Computed values

rhombohedral CoOsF<sub>6</sub> in R-3, #148, substitutional Cr impurity at the Co site, site fraction 1/4 by r²SCAN+rVV10 (remark: doubtful: the run may have ended in a false, metastable or unconverged electronic or spin state) → substitution energy -2.45 eV
L12 Pt<sub>3</sub>Ag, substitutional Ir impurity at the Ag site, site fraction 1/8 by BEEF-vdW (remark: doubtful: it includes the strain energy of another functional's geometry) → substitution energy 0.26 eV
tetragonal ScSbO<sub>4</sub> in I4<sub>1</sub>md, #109, substitutional Sn impurity at the Sb site, site fraction 1/4 by vdW-DF-cx (remark: doubtful: it includes the strain energy of another functional's geometry) → substitution energy 0.43 eV
tetragonal Mg<sub>2</sub>Ir<sub>5</sub>GaB<sub>2</sub> in P4/mbm, #127, substitutional In impurity at the Ga site, site fraction 1/4 by HSE06 (remark: doubtful: it includes the strain energy of another functional's geometry) → substitution energy 1.53 eV
cubic Nb<sub>3</sub>Al<sub>2</sub>C in P4<sub>1</sub>32, #213, substitutional Ni impurity at the Al site, site fraction 1/8 by HSE06 (remark: doubtful: it includes the strain energy of another functional's geometry) → substitution energy 0.06 eV
monoclinic Y<sub>2</sub>ScAlO<sub>6</sub> in P2<sub>1</sub>/c, #14, substitutional Lu impurity at the Y site, site fraction 1/8 by AM05 (remark: doubtful: it includes the strain energy of another functional's geometry) → substitution energy 0.28 eV
tetradymite-type Sb<sub>2</sub>SeTe<sub>2</sub>, substitutional S impurity at the Se site, site fraction 1/13 by rVV10 → substitution energy -0.14 eV
Ni3CuAl4 in Pmmm, Ga substituting for Al (next to 8 Ni), 1 in 16 by r²SCAN → substitution energy 0.63 eV
cubic Hf<sub>3</sub>ZrO in Pm-3m, #221, substitutional N impurity at the O site, site fraction 1/8 by SevenNet-0 (machine-learned potential) → substitution energy 1.12 eV
monoclinic Y<sub>4</sub>AsP<sub>2</sub>Se in P2/m, #10, substitutional S impurity at the Se site, site fraction 1/4 by SevenNet-l3i5 (machine-learned potential) → substitution energy -0.27 eV
monoclinic Mo<sub>3</sub>Al<sub>8</sub> in C2/m, #12, substitutional Ag impurity at the Al site (site 4 of 4), site fraction 1/24 by HSE06 → substitution energy 2.50 eV
Cu2Al3 in P-3m1, Ag substituting for Al (11-fold site), 1 in 18 by GGA-PBEsol (remark: doubtful) → substitution energy -0.27 eV
hexagonal CoNiAl<sub>6</sub> in P-6m2, #187, substitutional Pt impurity at the Ni site, site fraction 1/4 by GGA-PBEsol → substitution energy -0.82 eV
W3MoCu2Al10 in P4/mmm, Ge substituting for Al (next to 6 Al, 2 Cu, 1 Mo and 3 W), 1 in 20 by PET-MAD-S 1.6 (machine-learned potential) → substitution energy 0.53 eV
monoclinic SrZnF<sub>5</sub> in C2/c, #15, substitutional La impurity at the Sr site, site fraction 1/4 by PET-OMat-S (machine-learned potential) → substitution energy -4.94 eV
tetragonal ScZrS in P4/nmm, #129, substitutional In impurity at the Sc site, site fraction 1/8 by HSE06 → substitution energy 2.23 eV
rhombohedral graphite (C) in R-3m, Ge substituting for C, 1 in 64 by HSE06 (remark: doubtful: it includes the strain energy of another functional's geometry) → substitution energy 5.71 eV
YZrZn in Cmcm, Sc substituting for Zr, 1 in 12 by HSE06 → substitution energy -0.21 eV
triclinic WSTe in P1, #1, substitutional Sb impurity at the Te site (site 1 of 4), site fraction 1/8 by r²SCAN (remark: doubtful: it includes the strain energy of another functional's geometry) → substitution energy 1.10 eV
Fe3Co4NiB4 in Cm, Ru substituting for Fe (next to 4 B, 5 Co, 3 Fe and 3 Ni), 1 in 9 by HSE06 (remark: doubtful: the cell isn't fully relaxed) → substitution energy 0.21 eV
tetragonal Ni<sub>5</sub>Sn<sub>7</sub> in I4mm, #107, substitutional Bi impurity at the Sn site (site 3 of 3), site fraction 1/21 by SG4 (remark: doubtful: it includes the strain energy of another functional's geometry) → substitution energy 0.92 eV
orthorhombic Zr<sub>3</sub>Ni in Cmcm, #63, substitutional Cu impurity at the Ni site, site fraction 1/6 by SevenNet-0 (machine-learned potential) → substitution energy 0.64 eV
BaRu4Sb12 in Im-3, Os substituting for Ru, 1 in 8 by GGA-PBEsol → substitution energy 0.72 eV
cubic Zr<sub>2</sub>AgS<sub>4</sub> in Fd-3m, #227, substitutional Se impurity at the S site, site fraction 1/32 by GGA-PBEsol → substitution energy 0.50 eV